Computed values

crystal, space group, system, method, volume per atom [Å³ per atom]
Ga1 Se2 Y3, No. 71, +1% biaxial strain in the (001) plane, HSE03, 24.9